K3Ti2Cl9 (space group Cmc21)
functional: r²SCAN+U+rVV10
m_h* along b: 4.2 mₑ
hole mass along the a-axis: 7.0 mₑ

Na2HfCl6 (space group R-3)
functional: r²SCAN+rVV10
mean Bader effective charge Q_B of Na: 0.88 e
mean Bader effective charge Q_B of Hf: 2.51 e
mean Bader effective charge Q_B of Cl: -0.71 e

C7H8FNO2S (space group P21/c)
functional: r²SCAN+rVV10
effective mass of electrons along the crystallographic b axis: 1.1 mₑ
m_e*[001]: 2.0 mₑ

CaMo2O(PO4)2 (space group Pnma)
functional: r²SCAN+U
G-modulus: 47.9 GPa
Young's modulus: 124 GPa
Poisson's ratio σ: 0.29
ρ: 4.05 g/cm³
bulk modulus: 87.1 GPa
A^U: 2.0